Computed values

## tungstenite (tungsten disulphide) in P6_3/mmc, two-dimensional (2D) nanosheet, N = 4 layers
rev-vdW-DF2 results
cleavage energy Ecl: 0.4 J/m^2

## ordered TiTa0.5Nb0.5Co6 in I4/mmm
PW91 results
remark: doubtful: it includes the strain energy of another functional's geometry
ΔHf: -0.2 eV per atom